DFT results

At the DFT (r2SCAN) level, Mg$_{3}$IrAl$_{3}$Ge$_{2}$ (space group P$\bar{6}$2m, #189) shows a field gradient Vzz (Mg) of -1.07 ×10²¹ V/m², a field gradient's asymmetry (Mg) of 0.14, a quadrupole coupling size (Mg) of 5.17 MHz, a highest NQR line (Mg) of 1.54 MHz, a field gradient Vzz (Al) of 1.64 ×10²¹ V/m² and a field gradient's asymmetry (Al) of 0.73.

At the DFT (r2SCAN) level, WRu$_{5}$Si$_{4}$ (space group P4/mmm, #123) shows a colour CIELAB (L*) of 75, a colour CIELAB (a*) of -1, a colour CIELAB (b*) of 1 and a colour CIELAB (C*) of 2.

At the r2SCAN+rVV10 level, C$_{30}$H$_{16}$Cl$_{2}$CuN$_{4}$O$_{4}$ (space group P$\bar{1}$, #2) shows a computed least direct gap of 1.44 eV.

At the DFT (r2SCAN) level, SrZnOSe (space group Cmc21) shows an electron density of states mass of 0.25 m_e, an effective density of conduction states at 300 K of 3.2e+18 per cm³, a distance to the next conduction band of 1.55 eV, a hole mass of 0.69 m_e, a hole density of states mass of 0.99 m_e and an effective density of valence states at 300 K of 2.5e+19 per cm³.

At the DFT (r2SCAN) level, Ta$_{2}$CAs (space group P6$_{3}$/mmc, #194) (remark: metallic, and in good metals electrons carry most of the heat) shows a bulk over shear modulus of 1.68, a longitudinal sound speed of 5.63 km/s, a transverse sound speed of 3.25 km/s, a mean sound speed of 3.60 km/s, a Debye temperature of 443 K and a minimum lattice thermal conductivity of 1.2 W/(m K).

According to r2SCAN+rVV10, ytterbium(II) bromide (YbBr$_{2}$) (space group Pbcn, #60) has a bulk over shear modulus of 2.68, a longitudinal sound speed of 2.78 km/s, a transverse sound speed of 1.39 km/s, a mean sound speed of 1.56 km/s, a Debye temperature of 146 K and a minimum lattice thermal conductivity of 0.31 W/(m K).

According to r2SCAN+rVV10, K$_{3}$Na$_{2}$InBr$_{6}$ (space group C2/m, #12) has a mean electron effective mass of 0.90 electron masses.

According to r2SCAN+rVV10, H2TeO4 (space group Pc) has an electron mass within layers of 0.56 m_e, an electron density of states mass of 0.58 m_e, an effective density of conduction states at 300 K of 1.1e+19 per cm³, a distance to the next conduction band of 3.55 eV, a hole mass of 2.6 m_e and a hole mass within layers of 2.3 m_e.

At the DFT (r2SCAN) level, TiVW (space group P4/nmm, #129) shows a states at Fermi level with spin-orbit coupling of 1.13 per eV per atom and a cohesive energy with spin-orbit coupling of 5.60 eV/atom.

At the r2SCAN+U level, Mg$_{11}$Mn$_{2}$O$_{13}$ (space group Immm, #71) shows an electrons per atom (filled shells, Mn 3d) of 5.2, a band centre from the valence band top (filled shells, Mn 3d) of -2.60 eV, an electrons per atom (filled shells, O 2p) of 5.5 and a band centre from the valence band top (filled shells, O 2p) of -3.81 eV.

According to DFT (r2SCAN), SrPd$_{6}$Si$_{4}$ (space group P$\bar{6}$m2, #187) has a states at the Fermi level per eV per atom of its element (Sr 4d) of 0.42, a states at the Fermi level per eV per atom of its element (Pd 4d) of 0.21 and a states at the Fermi level per eV per atom of its element (Si 3p) of 0.35.

According to r2SCAN+U+rVV10 shifted to the HSE06 gap, Rb2HgMnCl6 (space group Fm-3m) has a direct absorption at 589 nm of 0.11 per μm and an efficiency of an ideal solar cell 0.5 μm thick by direct absorption of 5.9 %.